Simulation summary

r2SCAN on r2SCAN+rVV10 geometries run on (-111)-oriented monoclinic ZrO2 after surface hydroxylation (4.5 × 10¹⁴ OH/cm² in bridging sites), Cl atom (bonded to B, and to Zr of the surface; one of 2 alike) of intact adsorbed BCl3, θ = 0.75 nm⁻² (remark: a bond of the surface opens) finished: ground-state Bader charge of Cl = -0.71 e, Cl Bader charge (core-hole state, incl. hole charge) = 0.02 e, Bader electron gain ΔN of the adsorbate in response to core ionization (overestimates the transferred charge) = 0.17, max–min spread in initial-state Cl 2p3/2 chemical shifts among like atoms = 0.19 eV
HISS run on hafnium oxide (space group #29), W substituting for Hf, total spin moment of 0 μB in the +2 charge state and 1 μB in the +1 charge state (remark: from an extrapolated curve; such barriers missed their lab check, and real ones can be far lower) finished: classical barrier for electron capture at charge state +2 (configuration-coordinate diagram) = 1.71 eV
r2SCAN+rVV10 run on α-cristobalite SiO2(101) with 4.9 single silanols per nm², reaction O-Si(OEt)3* + N2H4 → O-Si(OEt)2(NHNH2)* + EtOH (co-reactant's ligand exchange; following O-H* + Si(OEt)4 → O-Si(OEt)3* + EtOH; the grafted Si is bonded to one O of the surface), 1.63 nm² cell finished: vibrational zero-point contribution to the energy barrier from the adsorbed state = -0.09 eV, ΔZPE (separated reactants → transition state) = -0.02 eV, ZPE(adsorbed pre-reaction complex) − ZPE(separated reactants) = 0.08 eV, ΔZPE (separated reactants → separated products) = 0.02 eV
ωB97M-V//r2SCAN+rVV10 run on bare (010) surface of β-Ga2O3, ligand transfer O* + Hacac → O-H* + acac*, which hands acac to a top Ga atom (originally bonded to 3 O), A = 1.37 nm² per surface cell (remark: not checked against measurements; the surface is metastable, as it has a lower form) finished: reaction energy from the separated reactants to the product, in the surface's lowest form found = -3.91 eV
LDA run on polar orthorhombic ZrO2 (Pca2₁) with N on 3.12% of anion sites, charge-compensated by vacancies on 1.56% of O sites, Zr32O61N2 supercell of a (111) film at 0% biaxial strain, uniform switching path through the tetragonal structure (remark: the same calculation in r2SCAN+rVV10 missed its lab check; real films switch at far lower fields) finished: Ec (intrinsic, max. path slope, forward) = 8.7 MV/cm, homogeneous-switching coercive field from the path's steepest slope, backward = 6.9 MV/cm
PBEsol on HSE06 geometries run on 4H-SiC (space group P63mc), Mg on Si's site next to vanadium (V, which isn't a vacancy) on Si's site, 4H polytype, charge -2, spin 1/2, on the quasi-cubic site of Si and the quasi-cubic site of Si, about C1 symmetry, nucleus: Si with 4 C at 1.85 to 1.89 Å, 3.1 Å from the atom with the most spin (remark: the isotropic part lacks core polarization) finished: ²⁹Si isotropic hf coupling (Axx + Ayy + Azz)/3 = -38.2 MHz, anisotropic ²⁹Si hyperfine constant b (A∥ = a + 2b) = -1.61 MHz
r2SCAN+rVV10 run on wurtzite ZnO with Be on 8.33% of the cation sites, (0001) film at +1% biaxial strain, one quasi-random Zn44Be4O48 cell, lowest unconstrained path found for polarization reversal in 48 formula units (remark: not checked against measurements) finished: polarization switching barrier = 59.7 meV per formula unit
rev-vdW-DF2 run on the reaction MoCp2Cl2* → Mo(cyclo[CCHCHCHCH])CpCl2* + H* on Mo(110) precovered with 24.0 B per nm², 1.75 nm² cell (remark: this method missed its lab check on clean surfaces' barriers; the barrier may be too high, as the path starts above the reactants' lowest state; the search may have missed a lower arrangement of the layer; further bonds break past the saddle) finished: activation energy (Ea) relative to the adsorbed reactant state = 1.48 eV, transition-state level on the energy profile, with the gas-phase reactant as zero = -0.53 eV